Task: estimate the r2SCAN+rVV10 result for Ge6 Sr1 (R-3m, No. 166).
Answer: shear modulus 45 GPa and Young's modulus 110 GPa

Q: What does r2SCAN give for Zr4O (Cmce)?
A: The shear modulus is 58 GPa and the Young's modulus is 151 GPa.

Task: estimate the derived from the RPA on the spins' coupling (on r2SCAN+U's orbitals) result for Mo1 O4 Sc1 (Pbcn, No. 60) (remark: too small to rank the orders).
Answer: energy gain of the best antiparallel spin arrangement over parallel alignment in the random phase approximation 1 meV per magnetic atom

Q: What does r2SCAN+U give for MnInO2(BO3) (P21/c)?
A: The mean atomic volume is 10.0 Å³/atom.